Q: What does PBEsol on r2SCAN geometries give for an interstitial Rh atom (Rh_i) in cobalt disilicide in Fm-3m (remark: not checked against measurements; it pushes an atom of Co off its site)?
A: The heat of solution of Rh from bulk rhodium is -0.81 eV.